DFT results

Task: estimate the RPBE//rev-vdW-DF2 result for SiCl<sub>2</sub>CH<sub>3</sub> adsorbate on CoSi<sub>2</sub>(111), Si-terminated (remark: the same calculation in rev-vdW-DF2 missed its lab check).
Answer: formation energy (gas-phase reference states: CH<sub>4</sub>, SiH<sub>4</sub>, HCl, H<sub>2</sub>) -1.30 eV

Q: What does harmonic transition-state theory on RPBE//rev-vdW-DF2 give for the reaction Ir(acac)(CO)2* → Ir(acac)(CO)* + CO* on Ir(111) precovered with 6.2 CH3 per nm² (1.61 nm² cell, acac: acetylacetonate) (remark: may be too fast, as any rise to the separated fragments isn't counted)?
A: The log10 of the reactive sticking coefficient at 300 °C, neglecting site blocking by the layer is -20.3.